Calculated properties

formula  system  theory  remark  frozen-geometry 0 → -1 transition level above the valence-band top of orthorhombic HfO$_2$ [eV]  E(q = -1, geometry of q = 0) − E(q = -1, relaxed geometry) [eV]  frozen-geometry -1 → 0 transition level above the valence-band top of orthorhombic HfO$_2$ [eV]  E(q = 0, geometry of q = -1) − E(q = 0, relaxed geometry) [eV]  offset ΔQ of the potential energy minima in the configuration coordinate diagram, 0/-1 [amu^½ Å]
O vacancy near the interface of orthorhombic HfO$_2$(100) on amorphous SiO$_2$  o-HfO$_2$, d = 5.8 Å from interface 1, 3 Hf neighbours  HSE06  one site in one model; this method missed its lab check  6.12  0.80  4.40  0.92  3.1